At the hybrid DFT (HSE06) level, a (110) film of SiO2 (about 12 Å thick) shows a VBM depth below vacuum of 9.3 eV.
At the DFT (PBEsol) level, the (001) surface of Ag2CO3 [P21/m] (4.9 Å film) shows a VBM depth below vacuum of 5.8 eV.
At the DFT (r2SCAN) level, a free-standing 2D crystal of Bi₂Sb₂SeSTe₄ shows a VBM depth below vacuum of 5.3 eV.
According to hybrid DFT (HSE06), a trigonal InGa<sub>2</sub>Sb<sub>3</sub>(11-20) slab [No. 156] (8.8 Å film) has a VBM depth below vacuum of 5.0 eV.